Formula; System; Method; Remark; Segregation energy from the same sort of site in bulk TiSi2 (negative if bound) at the most stable site [eV]
Mg substituting for Si at the (131) twin boundary in C54 TiSi2; 1.37 solute atoms per nm², with a the shortest axis and c the longest; PBEsol; not checked against measurements; -0.74